| Crystal | System | Method | Remark | Result |
|---|---|---|---|---|
| hydroxylated monoclinic HfO2(-111), with 2.3 terminal OH, 2.3 bridging OH and 2.3 H2O per nm² | one impact of a neutral 50 eV Ar atom, incident along the normal, on a line that passes 1.16 Å from H 0.2 Å above the top and 1.18 Å from O 0.3 Å below the top, slab at 0 K | PBEsol on r2SCAN geometries | not checked against measurements; a longer run might end differently; one trajectory, not a mean | lasting energy change (of the relaxed slab and whatever left it, at rest, over the untouched slab and the free projectile) 1.00 eV |
| bare Si(111), with adatoms and rest atoms (2×2) | one impact of a neutral 50 eV Ar atom, incident along the normal, on a line that passes 1.28 Å from Si 1.3 Å below the top and 1.35 Å from Si 1.8 Å below the top, slab at 0 K | RPBE on r2SCAN geometries | not checked against measurements; not converged with the k-mesh; one trajectory, not a mean | lasting energy change (of the relaxed slab holding the Ar and whatever left it, at rest, over the untouched slab and the free projectile) 11.99 eV |